Computed values

[r2SCAN+rVV10] Ba1 P2 in P21/c, No. 14: incompressibility = 42 GPa
[r²SCAN] Al24 Cr1 O48 Y7 in C2, No. 5: modulus of elasticity in shear = 88 GPa, Young's modulus (Y) = 226 GPa